DFT results

tetragonal SiC (silicon carbide) in I-4m2, #119, bismuth at the silicon position, under +0.5% of biaxial strain in the (001) plane, 1 in 16; LDA (remark: doubtful: it includes the strain energy of another functional's geometry); energy of substitution: 5.91 eV
rhombohedral PbSnSSe(11-20) in R3m, #160, 6.3 Å film; GGA-PBEsol; average nearest-neighbor distance: 2.640 Å; slab thickness between the outermost nuclei: 4.117 Å; closest atom–atom distance: 2.424 Å
orthorhombic ordered Ge0.5Si0.5O2(100) in Pmn2_1, #31, 4.2 Å film; PBE+D3(BJ); ionization potential (IP): 7.28 eV
orthorhombic In4GaP2As3(100) in Imm2, #44, 4.2 Å film; r²SCAN; theoretical bandgap energy: 1.58 eV
In2GaAlO6 in R3, Zn substituting for Al, 1 in 4; GGA-PBE; lattice parameter along the a axis: 5.292 Å; c lattice constant: 13.95 Å; ⟨dNN⟩ (dopant site, 6-fold coordination): 2.123 Å; relative change in volume per atom: 2.133 %
rhombohedral ordered GaTe0.5Se0.5 in R3m, #160, atomically thin sheet, 1 layer; LDA (remark: doubtful); electron affinity χ: 4.33 eV
monoclinic barium lanthanum tantalum oxide Ba2LaTaO6(010) in C2/m, #12, 9.2 Å film; GGA-PBE; surface energy γ: 1.09 J m⁻²
orthorhombic In2GaP2As in Imm2, #44; MACE-MPA-0+D3(BJ) (machine-learned potential); E_form: -0.24 eV atom⁻¹
monoclinic Bi2InSbTe6 in Pm, #6, atomically thin sheet, 1 layer; PBE+D3; cleavage energy Ecl: 0.40 J m⁻²
Bi2AsSbSe3Te3, atomically thin sheet; revPBE (remark: doubtful); directional harmonic mean hole mass ⟨1/mh*⟩⁻¹: 0.598 m0
InGaAsSb in P3m1; r²SCAN; theoretical ε(lowest unoccupied) − ε(highest occupied): 0.161 eV
tetragonal CaLi2 intermetallic in I4/mmm, #139, (100) surface plane, 13.3 Å film; GGA-PBE; vacuum work function: 2.92 eV
ZnHg2S2Se in P1; PET-OMAD-S (machine-learned potential); compression modulus: 60 GPa
AlCu in Pmmn; PET-OMat-S (machine-learned potential); E_form: -0.16 eV atom⁻¹ [observed: AlCu (C2/m): formation enthalpy -9.8 kcal/mol (298 K)]
zinc-blende BP in F-43m, (110) surface, 9.6 Å film; GGA-PBE; ionization potential (IP): 5.59 eV
KNi2S2 in I4/mmm, (101) surface, 7.3 Å film; GGA-PBE; average nearest-neighbor distance: 2.393 Å; slab thickness between the outermost nuclei: 6.260 Å; closest atom–atom distance: 2.123 Å
rhombohedral Al2O3 (alumina) in R3m, #160, (11-20) surface plane, 9.1 Å film; r²SCAN; ionization potential (IP): 6.96 eV
1T-platinum diselenide in P-3m1, #164, atomically thin sheet, 1 layer; PBE+D3(BJ); electron affinity χ: 4.29 eV
CuPt-ordered In0.5Ga0.5P(11-20), 8.0 Å film; GGA-PBEsol; electron affinity χ: 4.06 eV
monoclinic ordered PtGe0.5Si0.5 in P2_1/m, #11; LDA; density of electronic states g(E) within roughly 0.2 eV on either side of the Fermi level: 0.250 states/eV per atom
rhombohedral platinum nickel silicide PtNi3Si4 in R3, #146; revTPSS; density of electronic states g(E) within roughly 0.4 eV on either side of the Fermi level: 0.381 states/eV per atom
TaB (tantalum monoboride), thin (001)-oriented layer, about 8 Å thick, with Nb for the outermost Ta; GGA-PBEsol; average nearest-neighbor distance: 2.058 Å; separation of the outermost nuclei along the surface normal: 6.172 Å; separation between a replacement atom and the closest atom in the rest of the thin film: 2.312 Å
triclinic barium strontium molybdenum oxide Ba3SrMo4O16 in P1, #1; HSE06@PBE; theoretical largest energy gap near the Fermi level: 5.835 eV; theoretical ε(lowest unoccupied) − ε(highest occupied): 5.835 eV
tetragonal zirconium titanium nitride ZrTi2N3 in I4/mmm, #139; r2SCAN+SOC; density of electronic states g(E) within roughly 0.4 eV on either side of the Fermi level: 0.395 states/eV per atom
Cd4S2TeSe in Pm; PET-MAD-S 1.6+D3(BJ) (machine-learned potential); E_form: -0.72 eV atom⁻¹
rhombohedral HgZnSTe in R3m, #160, lithium at the mercury position, 1 in 7; r²SCAN; lattice parameter along the a axis: 4.222 Å; c lattice constant: 20.79 Å; ⟨dNN⟩ (dopant site, 4-fold coordination): 2.546 Å; relative change in volume per atom: -1.762 %
trigonal beryllium zinc oxide BeZnO2 in P3m1, #156, lithium at the zinc position, 1 in 9; PBEsol+D3 (remark: doubtful); net μ_spin per cell: 0.163 μB; largest local magnetic moment (spin contribution): 0.019 μB
CaSrZr2O6 in Amm2; GGA-PBEsol; lattice parameter along the a axis: 8.187 Å; b-axis length: 5.780 Å; c lattice constant: 5.958 Å; theoretical density: 4.784 g/cm³; average nearest-neighbor distance: 2.099 Å; mean interatomic distance between calcium and its 12 nearest neighbouring atoms: 2.912 Å
In3GaTe2Se2 in P3m1, Sb substituting for Se (next to 3 Ga), 1 in 8; r2SCAN+D3(BJ) (remark: doubtful: the moment doesn't fit the electron count, so bands are partly filled on this k-mesh); net μ_spin per cell: 0.556 μB; largest local magnetic moment (spin contribution): 0.063 μB
ZrTiO4 in Pmma, (100) surface, 9.7 Å film; r2SCAN+rVV10; electron affinity χ: 4.06 eV
K2Na3CuSb2 in R3m; r²SCAN; theoretical bandgap energy: 1.23 eV
hexagonal TaMn2 intermetallic in P6_3/mmc, #194, (10-10) surface plane, 4.1 Å film; r²SCAN (remark: doubtful: it includes the strain energy of another functional's geometry); surface energy γ: 3.59 J m⁻²